Computed values

wurtzite GaN (P63mc), N on Ga's site, net spin 0 μB at charge +2 and 1 μB at charge +1, in a metastable form at charge +1; r²SCAN (remark: such energies were too low in their lab check); vertical emission energy if radiative (electron capture at charge +2): 1.10 eV; vertical photoionization energy (hole release from charge +2): 1.26 eV
indium gallium zinc oxide (InGaZnO4) (P2/m, monoclinic), iridium-for-gallium substitution, with its cations ordered, net spin 1 μB at charge +3 and 0 μB at charge +2; HISS (remark: such values missed their lab check); vertical emission energy if radiative (electron capture at charge +3): 2.75 eV; vertical photoionization energy (hole release from charge +3): 1.30 eV
monoclinic HfO2 (P21/c, monoclinic), hydrogen interstitial next to the hydrogen interstitial, net spin 0 μB at charge 0 and 1 μB at charge -1; DD-r2SCAN (remark: one charge is never the lowest (negative U); the host also self-traps holes; such values missed their lab check); vertical emission energy if radiative (hole capture at charge -1): 4.38 eV
Si, platinum substitutional, net spin 0 μB at charge +2 and 1 μB at charge +1; HISS (remark: such values missed their lab check); vertical emission energy if radiative (electron capture at charge +2): 1.17 eV; vertical photoionization energy (hole release from charge +2): 0.25 eV